Cd₂Mg₂Te₅Zn (R3m) by r2SCAN -> formation enthalpy -0.57 eV/atom
CdGaSbS (R3m) by SevenNet-l3i5+D3(BJ) (machine-learned potential) -> lowest zone-center optical phonon frequency (negative if imaginary) 44.35 cm-1
Sb3InTe6 (R-3m), R-3m order with 0% unlike pairs by rev-vdW-DF2 -> theoretical band gap 0.00 eV
CuIn2SbSe2 (I-4m2) by LDA -> volume 26.4 Å3/atom
FeGaMnV (F-43m) by r2SCAN (remark: doubtful) -> bulk modulus B0 121 GPa
copper niobium sulfide (Cu₃NbS₄) (I-42m) by r2SCAN -> bulk modulus B0 85 GPa
yttrium monocarbide (YC) (Cmcm) by PBEsol -> theoretical band gap 0.00 eV
W2MoCrN4 (P-6m2) by HSE06 -> DOS within ~0.4 eV of EF 0.419 states/eV per atom
AlAs₇B₆ (R3) by WC -> volume 14.8 Å3/atom
Fe₂NbTi₃ (P4/mmm) by PBEsol -> formation enthalpy -0.29 eV/atom
CdSe₂Sn (P3m1), cell parameters taken from PbCdSe₂ by GW (G0W0@HSE06) -> theoretical minimum vertical band gap 1.549 eV
Ge₂Hf₂Ru (P4/mbm) by r2SCAN -> bulk modulus B0 175 GPa
Fe₆N₂Si₃ (R-3m), under 6 GPa pressure by r2SCAN (remark: doubtful) -> net spin moment 0.55 Bohr magnetons per atom
Co₆Fe₄Pd₅Pt (P-1) by EAM (force field) -> GH 49.51 GPa, Young's modulus E in the Hill approximation 135.9 GPa, Poisson's ratio νH in the Hill approximation 0.373, longitudinal acoustic velocity (polycrystalline average) 4.777 km/s, vt (polycrystal) 2.152 km/s, θD from the mean sound velocity 310.0 K
HfTi2SnS8 (P3m1), at 1 GPa by HSE06+D3 -> theoretical band gap 1.15 eV
AgCoCuSn (Pmmm), +1.5% shear, axes [010] and [100] by r2SCAN -> lowest zone-center optical phonon frequency (negative if imaginary) 73.85 cm-1
Ge₃Pd₂Sc₂ (Cmcm), cell parameters taken from Sc₂Ni₂Ge₃ by HSE06 -> DOS within ~0.4 eV of EF 0.319 states/eV per atom
SiSn (Cm), under biaxial strain of -0.5% in the (001) plane by r2SCAN -> maximum first-shell Sn–neighbour separation r_max 2.818 Å, (001) out-of-plane strain 0.297 %
Ag₃CoNi₁₂ (P4/mmm) by MS-B86bl -> net spin moment 0.59 Bohr magnetons per atom
zinc-blende manganese mononitride (F-43m) by PBEsol -> volume 9.3 Å3/atom
MgO₅Te₂ (C2/c) by PBEsol -> theoretical band gap 2.42 eV
Al₄Sb₂SeSn (I-42m), cell parameters taken from Ga₄SnSb₂Se by SCAN -> reciprocal of the direction-averaged inverse hole effective mass 0.280 m0
CdCu₂HfSe₄ (P1) by revM06 (remark: doubtful: it includes the strain energy of another functional's geometry) -> E − E(I-42m ordering) 85.30 meV atom⁻¹
C₁₄H₁₈Cu₂Cl₄N₂ (C2/m) by HSE06+D3 -> average Cu-site bond length (first coordination sphere) 2.083 Å